{"formula": "amorphous In-Zn oxide (In:Zn = 1:2)", "case": "O atom (bonded to 1 In and 3 Zn; 3.19 Å from the defect) at interstitial H (charge +1; as a hydroxyl; nearest metals Zn at 2.4 Å, Zn at 2.6 Å, Zn at 2.6 Å, In at 2.7 Å and In at 2.8 Å)", "xc": "HSE06 on r2SCAN geometries", "remark": "such values missed their lab check; a learned potential made the glass", "quadrupole coupling C_Q of ¹⁷O [MHz]": 2.06}
{"formula": "gas-phase DI channel e⁻ + RuH₂F → 2e⁻ + RuHF⁺ + H", "xc": "B2GP-PLYP-D3(BJ)//ωB97X-D3(BJ)", "remark": "not checked against measurements; a species has a lower, rearranged form", "thermochemical threshold energy at 0 K [eV]": 11.20}
{"formula": "non-crystalline HfO₂ with 6.7 surface OH groups per square nanometer", "case": "reaction O-H* + Hf(MeCp)2Me(OMe) → O-Hf(MeCp)2Me* + MeOH (Hf(MeCp)2Me(OMe) = methoxo(methyl)bis(methylcyclopentadienyl)hafnium) at a full inhibitor layer of acetic acid (bound by AcOH + OH* → C2H3O2* + H2O; 6.7 per nm²), less one molecule per cell,, A = 1.19 nm² per cell", "xc": "r2SCAN+rVV10", "remark": "not checked against measurements; a surface atom is drawn up, over an unknown barrier; one patch of a glass that a learned potential made; other bonds change too", "reaction energy (from the separated reactants to the separated products) [eV]": 0.22}
{"formula": "non-crystalline SiO₂ with 4.1 surface OH groups per square nanometer", "case": "reaction Ru(tmm)(CO)3 → Ru(tmm)(CO)2* + CO (Ru(tmm)(CO)3 = tricarbonyl(trimethylenemethane)ruthenium) at a full inhibitor layer of (3-aminopropyl)triethoxysilane (bound by APTES + H* → SiC7H18NO2* + C2H6O; 1.4 per nm²), A = 1.45 nm² per cell", "xc": "rev-vdW-DF2//r2SCAN+rVV10", "remark": "not checked against measurements; one patch of a glass that a learned potential made; other bonds change too; the slab has a lower form", "reaction energy (from the separated reactants to the adsorbed products) [eV]": 1.24, "reaction energy (from the separated reactants to the separated products) [eV]": 1.34}